crystal	space group	method	remark	E_f [eV/atom]
RhNb3	Pm-3n, cubic	vdW-DF2	doubtful: it includes the strain energy of another functional's geometry	-0.19
ordered GeS0.5Se1.5	Pm, monoclinic	rVV10	-	-0.12
GaZnNi	Amm2, orthorhombic	r²SCAN+rVV10	-	-0.27
GaBrI2	C2/m, monoclinic	r2SCAN	doubtful: it includes the strain energy of another functional's geometry	-0.86
Zn2SnRb2Te4	C2/m, monoclinic	PET-MAD-S 1.6 (machine-learned potential)	-	-0.77
Al2GaBP4	R3m, rhombohedral	HSE06	doubtful: it includes the strain energy of another functional's geometry	-0.40
AlNiHf2	Pmm2, orthorhombic	PBEsol	-	-0.28
MoNb3O6	R3, rhombohedral	PBEsol	doubtful: two programs disagree under PBEsol	-2.15
InCaSr2N3	P4/mmm, tetragonal	r2SCAN	-	-0.56
SnPb4Ge5	R3m	r2SCAN	-	0.19
BAl6Sb6As	R3m	PBEsol	-	0.00
Pd3O4	Cmmm	HSE06	-	-0.02